First-principles data

formula; space group; case; method; remark; result; measured
Hf3Ge3N8; R-3m; -; MACE-MPA-0 (machine-learned potential); -; bulk modulus B_0 211 GPa; -
CuCo3PtNi3; P-4m2; -; TPSS; -; computed E_g 0.00 eV; -
PbBrI; P3m1, #156; +0.8% equibiaxial strain in (0001); rev-vdW-DF2; -; computed E_g 2.27 eV; -
TiGeO4; Cmmm; on the lattice of HfGeO4; DFT-PBEsol; -; lowest zone-centre optic mode frequency (negative when imaginary) -147.1 cm^-1; -
mercury(II) telluride (HgTe); P3_221, #154; -; PET-OMat-S (machine-learned potential); -; bulk modulus B_0 12 GPa; HgTe (4-coordinated): bulk modulus 42.3 GPa
carbon (C); -; freestanding sheet, isotropic in-plane strain of -1.5%; DFT-PBEsol; doubtful; workfunction 4.18 eV; -
ordered TiTa0.5Nb0.5Ru2; Pmmm, #47; -; DFT-PBE; -; computed E_g 0.00 eV; -
ordered Zn0.5Hg0.5Se0.5Te0.5; Pmm2, #25; +0.5% equibiaxial strain in (100); DFT-PBE; -; "distance from selenium to the furthest atom in its first coordination sphere 2.734 Å; strain component in the direction normal to (100) -0.415 %"; -
Ga2AlSb3; Pm; +2% uniaxial strain along [001]; PET-OMat-S (machine-learned potential); -; "strain energy 3.203 meV/atom; uniaxial tensile stress (negative in compression) 1.682 GPa"; -
WNb2ReS8 (tungsten niobium rhenium sulfide); Pmm2, #25; -; r2SCAN+rVV10; -; electronic density of states near the Fermi level (within about 0.4 eV) 0.251 states/eV per atom; -
KZnLuH6 (potassium zinc lutetium hydride); P3m1, #156; -; DFT-PBEsol; -; formation energy from the elements -0.17 eV/atom; -
ScInGa2O6 (scandium indium gallium oxide); R3, #146; +2% equibiaxial strain in (0001); mBJ; -; computed lowest direct bandgap 4.252 eV; -